Simulation summary

orthorhombic SiS2 (space group Ibam) was studied in DFT (r2SCAN), where its calculated energy band gap equals 3.3 eV. NaTlBr2F2 (space group R-3m) was studied in DFT (r2SCAN), where its calculated energy band gap equals 1.4 eV. BeCoS2 (beryllium cobalt sulfide) (space group R3m) was studied in hybrid DFT (HSE06), where its calculated energy band gap equals 2.4 eV. NbMnAuSnSi (space group P2_1/m) was studied in DFT (r2SCAN), where its calculated energy band gap equals 0.0 eV.